Computed values

monoclinic Sm3IrO7 (space group Pm) by r2SCAN shifted to the HSE06 gap -> refractive index (589 nm, nearly ⊥ ab plane) 2.30, refractive index at 589 nm for light polarized at 7° to a 2.46, b-axis refractive index at 589 nm 2.54
triclinic C28H24CoN4O10 (space group P-1) by r2SCAN+rVV10 -> average volume of nitrogen atoms by Bader partitioning 9.6 Å^3, average volume of hydrogen atoms by Bader partitioning 4.8 Å^3, average volume of cobalt atoms by Bader partitioning 9.2 Å^3, average volume of carbon atoms by Bader partitioning 9.8 Å^3, average volume of oxygen atoms by Bader partitioning 16.3 Å^3
orthorhombic HoIrSi (space group Pnma) by DFT-r2SCAN -> reflectivity (450 nm) 41 %, reflectivity (550 nm) 41 %, reflectivity (633 nm) 41 %, reflectivity (650 nm) 42 %
orthorhombic V2Co3Rh3 (space group Pmmm) by DFT-r2SCAN -> Re εr at 633 nm wavelength -3.4, imaginary part of the relative permittivity at 633 nm 47